Within r2SCAN meta-GGA, PtHfSi (F-43m) is found to have an energy of formation of -1.13 eV/atom.

CuTaZrHf (I4/mmm) was studied in r²SCAN+SOC, where its energy of formation equals 0.06 eV/atom.

Within r2SCAN meta-GGA, molybdenum diboride (MoB2) (Pmmn) is found to have an energy of formation of -0.35 eV/atom. Measurements on MoB2 (phase not stated) find a formation enthalpy of -23 kcal/mol (298 K).

Within DFT-LDA, Mg2Li2SbAs (P4mm) is found to have an energy of formation of -0.57 eV/atom.

Within SCAN+rVV10, Ga2InB2P5 (R3m) is found to have an energy of formation of -0.11 eV/atom.

Within HSE06 hybrid DFT, MoW2 (P4/mmm) is found to have an energy of formation of 0.00 eV/atom.

Within r²SCAN+SOC, Bi3Pt4La4Sb (Imm2) (remark: doubtful: it includes the strain energy of another functional's geometry) is found to have an energy of formation of -1.08 eV/atom.

Ba5SrO2Se4 (C2/m) was studied in r2SCAN meta-GGA, where its energy of formation equals -2.41 eV/atom.

Within DFT (PBEsol), GaZn3Mn4Ge4 (Amm2) is found to have an energy of formation of -0.10 eV/atom.

Within r²SCAN-L, SiGa (Amm2) (remark: doubtful: it includes the strain energy of another functional's geometry) is found to have an energy of formation of 0.33 eV/atom.

Within HSE06 hybrid DFT, AlK2H5 (P4/mmm) (remark: doubtful: it includes the strain energy of another functional's geometry) is found to have an energy of formation of -0.27 eV/atom.

Pb4Mg2TeSSe4 (C2/m) was studied in WC (remark: doubtful: it includes the strain energy of another functional's geometry), where its energy of formation equals -0.70 eV/atom.

GaAl2Co2Ir (I4/mmm) was studied in SevenNet-l3i5 (machine-learned potential), where its energy of formation equals -0.58 eV/atom.

TiHf2Se3S3 (P1) was studied in optB86b-vdW (remark: doubtful: it includes the strain energy of another functional's geometry), where its energy of formation equals -1.46 eV/atom.

Within AM05, cobalt cyanamide (CoCN2) (P63/mmc) is found to have an energy of formation of 0.26 eV/atom.

Within revTPSS, AlInPSb (Pm) is found to have an energy of formation of -0.15 eV/atom.

Zn3Cu2PtZr3 (P-62m) was studied in HSE06 hybrid DFT (remark: doubtful: it includes the strain energy of another functional's geometry), where its energy of formation equals -0.41 eV/atom.

Ni5V (Cmmm) was studied in PET-OMat-S (machine-learned potential), where its energy of formation equals -0.17 eV/atom.

Cu2PtZr (Cmcm) was studied in HSE06 hybrid DFT (remark: doubtful: it includes the strain energy of another functional's geometry), where its energy of formation equals -0.52 eV/atom.

InB3Sb2As2 (Cm) was studied in r2SCAN meta-GGA, where its energy of formation equals 0.33 eV/atom.

Ga4Ca (I4/mmm) was studied in r²SCAN+D3(BJ), where its energy of formation equals -0.43 eV/atom.

Within MACE-MPA-0 (machine-learned potential), Cs4OBrI (I4mm) is found to have an energy of formation of -1.49 eV/atom.

Within HSE06 hybrid DFT, CdAg2SiO4 (I-42m) is found to have an energy of formation of -1.37 eV/atom.

Within r²SCAN+D3(BJ)+SOC, La3SbTe2 (Immm) (remark: doubtful: it includes the strain energy of another functional's geometry) is found to have an energy of formation of -1.77 eV/atom.

Within DFT-LDA, Bi2Te2O7 (C2/m) (remark: doubtful: it relaxed to a cell whose proportions differ from the given one's by over 8%) is found to have an energy of formation of -1.45 eV/atom.

Pt4Se3S5 (Pm) was studied in r²SCAN+D3(BJ), where its energy of formation equals -0.48 eV/atom.

RuMo3Nb4 (Pmmm) was studied in DFT (PBEsol), where its energy of formation equals -0.19 eV/atom.

MgRbAsCl6 (P312) was studied in r2SCAN meta-GGA, where its energy of formation equals -1.57 eV/atom.

Within optB88-vdW, AsBi3P2 (Cm) is found to have an energy of formation of 0.10 eV/atom.

Within HSE06 hybrid DFT, Be2Pb3S5 (R-3m) (remark: doubtful: it includes the strain energy of another functional's geometry) is found to have an energy of formation of -0.38 eV/atom.

Rh2W3Ta (Cmmm) was studied in r²SCAN+rVV10 (remark: doubtful: it includes the strain energy of another functional's geometry), where its energy of formation equals -0.10 eV/atom.

scandium(III) nitride (ScN) (P42/mnm) was studied in RPA@r²SCAN, where its energy of formation equals -1.76 eV/atom. As measured, ScN (Fm-3m) has a formation enthalpy of -1.48 eV/atom (298 K).